Simulation summary

- Co2NiSi6 in I4/mmm, (100) surface, 3.8 Å film: GGA-PBE work function 4.70 eV
- Al3Cu2Ir(010) surface in Cmmm, 18.8 Å film: optB88-vdW work function 4.72 eV
- GeIrMn2(110) surface in F-43m, 6.2 Å film: r2SCAN meta-GGA work function 4.67 eV
- MoNb2S8W in Cm, 2D sheet, 1 layer: PBE+D3(BJ) work function 5.92 eV